First-principles data

r²SCAN ΔSCF predicts that C on O's site next to N on O's site in alpha-Al2O3 (space group R-3c) (charge -1, atom: C with 1 N at 1.85 Å and 4 Al at 1.90 to 2.08 Å, part of the defect) (remark: such values missed their lab check) has a C 1s BE shift due to initial-state effects, relative to the C-on-Al defect at q = +1 of -10.04 eV.
ωB97M-V//ωB97X-D3(BJ) predicts that the gas-phase dissociative electron attachment e⁻ + SnCpCl3 → SnCpCl2 + Cl⁻ (remark: not checked against measurements) has a 0 K thermochemical limit for the reaction of 0.06 eV.
DFT (PBEsol) gives a 6-atom Au cluster on Rh(111) (lowest heaped or upright form) a minimum Au–Au distance within the cluster of 2.64 Å, a shortest adsorbate–Rh(surface) distance of 2.63 Å, a cluster net charge from Bader analysis of -0.60 e, a cluster net spin magnetic moment from Hirshfeld analysis of 0.0 μ_B and a cluster adhesion energy referenced to the unrelaxed gas-phase cluster in its supported shape (positive means bound) of 9.66 eV.
CCSD(T)//ωB97X-D3(BJ) predicts that gaseous Cr(PF3) (name: (trifluorophosphine)chromium) (remark: not checked against measurements) has an ionisation energy (vertical) of 6.11 eV, an ionization energy (adiabatic) of 5.95 eV, an electron affinity at the fixed neutral geometry of 0.53 eV, an AEA of 0.80 eV and a vertical detachment energy (VDE) of the anion of 1.01 eV.
r²SCAN+rVV10 gives the band of the rock of CH3 bonded to N (mixed with the antisymmetric deformation of CH3 bonded to N; the highest in wavenumber of 3 such; 2 modes per cell) at the reacting site after the step O-H* + HfCp(NMe2)3 → O-Hf(C5H5)(NMe2)2* + HNMe2 on α-cristobalite SiO2(101) with 4.9 single silanols per nm² (1.6 nm² cell) (remark: such values missed their lab check in r2SCAN+rVV10; the product may have lower forms) a harmonic wave number of the lowest-energy mode in the band of 1259 1/cm and a highest harmonic normal-mode frequency within the band of 1289 1/cm.
PBEsol ΔSCF on r²SCAN+rVV10 geometries predicts that an O atom (bonded to C, and to Hf of the surface) of intact adsorbed EtCOOH on OH-terminated m-HfO<sub>2</sub>(-111) (terminal OH: 2.3 nm⁻², bridging OH: 2.3 nm⁻²) (adsorption density 0.76 nm⁻²) (remark: its lab check passed, but had no case like this; at best metastable, as a reacted form is lower) has an O 1s BE (vs. E<sub>vac</sub> of the adsorbate-free surface, one-point calibration to experiment) of 537.47 eV and an oxygen 1s core-electron binding energy shift (ΔCEBE) from the same level in the substrate of 2.12 eV.
optB88-vdW//r²SCAN+rVV10 gives the reaction Ru(PhEt)(Et-chd) → C16H21Ru* + H* (by C-H scission; Ru(PhEt)(Et-chd) = (1-ethyl-1,4-cyclohexadiene)(ethylbenzene)ruthenium) on Cu<sub>2</sub>O(100) surface bearing 5.6 bridging OH groups per nm², representing the native oxide of copper (A = 1.43 nm² per cell) (remark: r2SCAN+rVV10 missed its lab check on barriers; a lower path may exist; crowded by its periodic images) an energy barrier with respect to the adsorbed state of 1.66 eV and a ΔE<sub>TS</sub> (vs. separated reactants) of 0.42 eV.
r²SCAN+rVV10 predicts that the polar o-phase of Hf<sub>0.5</sub>Zr<sub>0.5</sub>O<sub>2</sub> (Pca2₁) (biaxially strained (-2%) (101) film, one Hf<sub>16</sub>Zr<sub>16</sub>O<sub>64</sub> special quasi-random supercell, monodomain state, direction 1 the long axis and direction 3 the polar axis, with P measured from fluorite) (remark: not checked against measurements) has a stiffness tensor element c<sub>11</sub> of 436 GPa, a stiffness tensor element c<sub>22</sub> of 394 GPa, a stiffness tensor element c<sub>33</sub> of 391 GPa, a stiffness tensor element c<sub>23</sub> of 137 GPa, a stiffness tensor element c<sub>13</sub> of 133 GPa and a stiffness tensor element c<sub>12</sub> of 185 GPa.